Crystal  Symmetry  System  Method  Remark  Result
Ti4CO3  Pm-3m  -  DFT-PBEsol  -  near-Fermi-level density of states (DOS, window half-width ≈ 0.4 eV) 0.553 states/eV per atom; highest Gamma-point phonon wavenumber of the calculated cell 610.6 cm⁻¹
Bi4Pb8IBr3  R-3m  -  DFT (r2SCAN)  -  near-Fermi-level density of states (DOS, window half-width ≈ 0.4 eV) 0.057 states/eV per atom; ΔH_mix relative to Pb2BiI (R-3m) and Pb2BiBr (R-3m) 4.056 meV atom⁻¹
HfTiIr2Ni4Ge4  I4mm  -  DFT (r2SCAN)  doubtful: the cell and its end members may not have kept one structure  ΔH_mix relative to TiIrNi2Ge2 (P4mm) and HfIrNi2Ge2 (P4mm) 3.798 meV atom⁻¹
RbMgMnCl6  C2  (100) surface, 6.5 Å film  hybrid DFT (HSE06)  -  mean NN distance 2.386 angstrom; film thickness (nucleus to nucleus) 6.112 angstrom; minimum distance between any two atoms 2.212 angstrom
Ti2LaO6  I-42m  La-site Sr (Sr(La)), site fraction 1/4  vdW-DF-C09  -  near-Fermi-level density of states (DOS, window half-width ≈ 0.4 eV) 0.483 states/eV per atom
Ga4Cu3PdY2  C222  -  hybrid DFT (HSE06)  -  near-Fermi-level density of states (DOS, window half-width ≈ 0.4 eV) 0.410 states/eV per atom
Ba2N2F  C2/c  (010) slab, 6.2 Å thick  HSEsol  doubtful: this k-mesh is coarse for a metal  E_vac − EF 1.52 eV
ZnSn6CdO8  Pm  -  HSE06+D3(BJ)  -  near-Fermi-level density of states (DOS, window half-width ≈ 0.4 eV) 0.101 states/eV per atom
YLaP2  P4/mmm  neutral P vacancy (V(P)) (next to 4 La and 2 Y), 32 atoms per supercell  N12  -  near-Fermi-level density of states (DOS, window half-width ≈ 0.4 eV) 0.273 states/eV per atom
MoZrTi2C4  R3m  neutral Mo on the Zr site (Mo(Zr)), 32-atom cell, chemical potentials of the pure elements  DFT (r2SCAN)  -  ΔEf 2.02 eV
FrMnBr3  P63/mmc  -  DFT (r2SCAN)  not the ground state  elastic stiffness constant C44 3.74 GPa; maximum spin magnetic moment on a single atom 4.603 μB; mL (most magnetic element) 0.013 μB; ν (Hill average) 0.294; longitudinal wave velocity of the polycrystalline aggregate 2.189 km/s; transverse wave speed cT in a polycrystalline solid 1.183 km/s
Ca3Ta3WN7Cl  R3m  far pair  DFT (LDA)  doubtful: it includes the strain energy of another functional's geometry  E(pair) − E(isolated defects) 0.061 eV
VSe2  P-6m2  two-dimensional (2D) nanosheet, N = 2 layers  r2SCAN+D3(BJ)  -  IP 5.56 eV
Ag4CaP2  P42/mnm  (001) slab, 6.1 Å thick  optB88-vdW  -  near-Fermi-level density of states (DOS, window half-width ≈ 0.2 eV) 0.204 states/eV per atom
Ca5Si2Bi  Fmmm  neutral Ca-on-Bi antisite, 32-atom cell, from the pure elements  DFT (r2SCAN)  -  ΔEf 4.69 eV
Zn6MgTe7  R3m  Zn-site Ga (Ga(Zn)) (site 5 of 6), site fraction 1/18  vdW-DF-cx  doubtful: it includes the strain energy of another functional's geometry  ΔE_sub 1.03 eV
WLiRbO4  I-4  neutral O vacancy (V(O)), 28 atoms per supercell  DFT (r2SCAN)  -  computed largest gap near EF 2.943 eV; computed E_gap (HOMO-LUMO) 2.943 eV
Rh4Zn2SnSi  P4/mmm  Bi substituting for Sn, 1 in 4  DFT (r2SCAN)  -  lattice constant a 4.128 angstrom; c-axis lattice parameter 6.595 angstrom; doped-site bond distance d_avg, averaged over the 14 nearest neighbours 2.910 angstrom; change in cell volume per atom 1.126 %
InZn3Ag3  P63/m  (0001) slab, 7.0 Å thick  hybrid DFT (HSE06)  -  E_vac − EF 4.41 eV
Rb4SbAsSn2H2  Pm  -  hybrid DFT (HSE06)  -  computed band-gap energy 0.93 eV
SnIn6Au2  P-3m1  (10-10) slab, 12.1 Å thick  hybrid DFT (HSE06)  -  E_vac − EF 4.04 eV
TaInO4  I41md  neutral Ta on the In site (Ta(In)), 24 atoms per supercell  DFT (r2SCAN)  -  mean outward relaxation of the nearest neighbours around the defect -0.136 angstrom; largest atomic shift in the host crystal 0.199 angstrom
BiSr2RbO5  Immm  -  MS-PBEl  -  conduction-band effective mass 0.58 mₑ
VCu3S2Te2  Cmm2  neutral Cu on the S site (Cu(S)), 32-atom cell, chemical potentials of the pure elements  DFT-PBEsol  -  ΔEf 4.19 eV
Al3Ga2In2As7  Cm  As-site Sb (Sb(As)) (site 3 of 4), site fraction 1/14  SCAN  doubtful: it includes the strain energy of another functional's geometry  ΔE_sub 0.83 eV
Al5Cu3Ir2  C2/m  -  optPBE-vdW  -  near-Fermi-level density of states (DOS, window half-width ≈ 0.4 eV) 0.315 states/eV per atom
Ti2CoAl  R3m  (11-20) surface, 7.1 Å film  DFT (r2SCAN)  doubtful  magnetization M 0.39 μB/atom
PdIr3La2Si4  P-4m2  neutral La vacancy (V(La)), 30-atom cell, chemical potentials of the pure elements  optB88-vdW  doubtful: it includes the strain energy of another functional's geometry  ΔEf 4.44 eV
Nb3Mo2  I4/mmm  neutral Nb vacancy (14-fold site), 25-atom cell  SG4  -  near-Fermi-level density of states (DOS, window half-width ≈ 0.4 eV) 0.878 states/eV per atom
ScMgNO  P4/mmm  neutral Mg vacancy (V(Mg)), 32 atoms per supercell  DFT (LDA)  -  computed largest gap near EF 0.961 eV; computed E_gap (HOMO-LUMO) 0.000 eV
Sn3InTe4  P4/mmm  Sn-site Ga (Ga(Sn)) (site 1 of 2), site fraction 1/12  PET-OMAD-S (machine-learned potential)  -  ΔE_sub 0.24 eV
InPdTiZr  P4mm  (110) slab, 8.5 Å thick  DFT (r2SCAN)  -  mean NN distance 2.756 angstrom; film thickness (nucleus to nucleus) 6.857 angstrom; minimum distance between any two atoms 2.547 angstrom